Simulation summary

1. CF₃/monolayer MoS₂, freestanding, coverage 0.72 per nm², intact: HSE06-D3//r2SCAN+rVV10 (remark: not checked against measurements) adsorption energy E_ads (negative = exothermic) -0.22 eV
2. amorphous ternary oxide containing gallium and zinc in a mole ratio of 2 to 1, Ga atom (bonded to 4 O at 1.82 to 1.89 Å), defect-free, quenched sample 2: r2SCAN meta-GGA (remark: such values missed their lab check; a learned potential made the glass) ⁷¹Ga quadrupole coupling constant (C_Q) 19.0 MHz, asymmetry parameter η of the electric field gradient tensor 0.38
3. c-Si, interstitial Cl atom, charge +1: HSE06 hybrid DFT (remark: from a small supercell, whose images affect the defect strongly; rough, as an atom is too loosely held to be harmonic) longitudinal force constant Φ_L(Cl–Si) for the 2 Si atoms nearest to Cl 9.1 eV/Å², Cl–Si stretching force constant for the 3rd to 4th nearest Si atoms 2.5 eV/Å²
4. an isolated pair of neutral C and O atoms, lowest electronic state found, the interaction energy over the bare nuclei's repulsion: scalar-relativistic r2SCAN (remark: not checked against measurements) screening function at r = 0.25 Å 0.269, screening function at r = 0.3 Å 0.220, screening function at r = 0.35 Å 0.185, screening function at r = 0.4 Å 0.156, screening function at r = 0.45 Å 0.126, screening function at r = 0.5 Å 0.0990
5. wurtzite AlN (P63mc), interstitial N, charge 0, spin 1/2, about Cs symmetry: DD-PBE0 on HSE06 geometries total aluminum spin population 0.06 electrons, total nitrogen spin population 0.94 electrons
6. sinoite (Si₂ON₂), Ba on the Si site: HSE06 hybrid DFT ZPL of the conduction-band-to-defect transition (initial charge state -1) 3.71 eV, relaxation energy for electron capture in charge state -1 1.27 eV, ⟨ħω⟩ (e⁻ capture, initial q = -1) 89 meV, classical CC-diagram barrier to nonradiative electron trapping by a defect of charge -1 1.16 eV, peak emission energy E_em for electron capture at charge -1 (if radiative) 2.43 eV, photoluminescence linewidth at 300 K for recombination of a conduction-band electron with the defect in charge state -1 0.82 eV
7. low-density a-InGaZnO₄ model with ρ = 4.75 g·cm⁻³, Zn atom (bonded to 3 O; 3.28 Å from the defect) at an O vacancy (charge +2; the missing O was bonded to 1 In and 2 Ga; nearest metals In at 2.5 Å, Ga at 2.6 Å, Ga at 2.8 Å, Zn at 3.3 Å and Zn at 3.3 Å): r2SCAN meta-GGA (remark: not checked against measurements; a learned potential made the glass; without the cell's charged background, about 0.2 eV higher per unit of positive charge; with the core hole its sign may differ) initial-state ΔBE(Zn 1s) vs. the Zn mean in the defect-free film 1.01 eV, initial-state ΔBE(Zn 1s) vs. the same atom without the defect 0.18 eV
8. an isolated pair of neutral Ru and Ag atoms, lowest electronic state found, relative to the separate atoms: scalar-relativistic ωB97M-V (remark: not checked against measurements) E_int at R = 0.8 Å 566.6 eV, E_int at R = 0.9 Å 337.4 eV, E_int at R = 1 Å 208.2 eV, E_int at R = 1.1 Å 132.2 eV, E_int at R = 1.2 Å 85.50 eV, E_int at R = 1.3 Å 55.52 eV